Task: estimate the HSE06 (partly with r2SCAN force constants) + T-matrix and Boltzmann transport result for antimony on the carbon site (Sb_{C}) in 4H-SiC (4H polytype, hexagonal (h) C site, neutral, 1 unpaired electron, averaged over directions) (remark: the same calculation in r2SCAN missed its lab check; leaves out scattering by the defect's spin or reorientation; rough, as it's largely extrapolated to long waves; from a small supercell, whose images affect the defect strongly).
Answer: lattice thermal conductivity κL (300 K, 1e21 defects/cm³) 48.0 W m-1 K-1

Task: estimate the PBEsol (partly with r2SCAN force constants) + T-matrix and Boltzmann transport result for indium on the silicon site (In_{Si}) in beta-Si3N4 (charge -3, In relaxed off the site, like an interstitial beside a vacancy, no free-carrier scattering, averaged over directions) (remark: the same calculation in r2SCAN missed its lab check on dopants that give free carriers; the defect's scattering is probably a little low; rough, as it's largely extrapolated to long waves; this method makes the pure crystal's conductivity far too high).
Answer: lattice thermal conductivity κL (300 K, 1e21 defects/cm³) 16.3 W m-1 K-1

Q: What does r2SCAN + T-matrix and Boltzmann transport give for erbium on the gallium site (Er_{Ga}) in GaAs (neutral) (remark: this method missed its lab check)?
A: The κph (T = 300 K, n_def = 1 × 10¹⁷ cm⁻³) is 42.4 W m-1 K-1, the lattice thermal conductivity at 300 K for a defect concentration of 1 × 10¹⁸ cm⁻³ is 40.8 W m-1 K-1, the phonon thermal conductivity at 300 K and a defect density of 1 × 10¹⁹ cm⁻³ is 33.9 W m-1 K-1, the lattice thermal conductivity at 300 K for a defect concentration of 1 × 10²⁰ cm⁻³ is 20.2 W m-1 K-1 and the lattice thermal conductivity κL (300 K, 1e21 defects/cm³) is 8.18 W m-1 K-1.

Q: What does r2SCAN + T-matrix and Boltzmann transport give for calcium on the aluminum site (Ca_{Al}) in sapphire (Al2O3) (charge -1, no free-carrier scattering, 1e20 defects/cm³, averaged over directions) (remark: this method missed its lab check on dopants that give free carriers; the defect's scattering is probably a little low)?
A: The κ_lat at 300 K with boundary scattering (L = 20 nm) is 11.2 W m-1 K-1, the κ_lat at 300 K with boundary scattering (L = 100 nm) is 17.8 W m-1 K-1 and the κ_lat at 300 K with boundary scattering (L = 1000 nm) is 26.2 W m-1 K-1.